Computed values

formula	space group	case	functional	remark	result
Cu6Hg3As4S12	R3	P substituting for S (site 4 of 4), 1 in 12	PBEsol	-	substitution energy E_sub 0.81 eV
ordered In0.5Ga0.5N	Cm	Si atom occupying a Ga lattice site (site 2 of 3), 1 out of 9	PET-MAD-S 1.6 (machine-learned potential)	-	substitution energy E_sub -1.35 eV
HfY2O5	Cmcm	(001) slab, 5.4 Å thick film	HSE06@PBE	-	calculated lowest direct bandgap 4.237 eV
ordered Ge0.9Si0.1	Cm	neutral vacancy on the Ge sublattice (site 6 of 9), 30 atoms per supercell	optB88-vdW	doubtful	net magnetic moment of the simulation cell (spin only) 0.218 μ_B; largest local spin magnetic moment μ_spin 0.024 μ_B
Zn2CdMgTe4	Cm	-	PBE	-	bulk modulus K 39 GPa
Zn2Cs2B2As3PO16	P1	-	LDA	doubtful	directionally averaged hole effective mass (harmonic mean) 6.512 m₀
ordered InP0.25As0.75	P3m1	neutral As on the P site, 32 atoms per supercell	PBE	-	average outward displacement of the defect's nearest neighbors 0.059 Å; largest displacement of a host atom 0.075 Å
Hf3La2CN4	R-3m	-	PBEsol	-	E_form -1.62 eV per atom
NbVO5	Cm	neutral O vacancy (next to 1 Nb and 2 V), 28-atom cell	r2SCAN+rVV10	-	calculated largest energy gap near the Fermi level 1.622 eV; calculated gap between the highest occupied and lowest unoccupied levels 0.384 eV
NiPdGeSi	Pmn2_1	-	PBE	-	density of electronic states g(E) within roughly 0.2 eV on either side of the Fermi level 0.326 states/eV per atom
Ge3C	P3m1	-	PBEsol	-	unit-cell parameter a 3.603 Å; c 12.21 Å; ρ 5.563 g/cm3; average nearest-neighbor distance 2.124 Å; min. internuclear distance 1.991 Å
Al2GaPAs2	Imm2	(010) slab, 6.0 Å thick film	AM05	-	ionisation energy 5.25 eV